{"formula": "YMo3O6", "sg": "P-1", "xc": "DFT-r2SCAN", "volume [Å3/atom]": 12}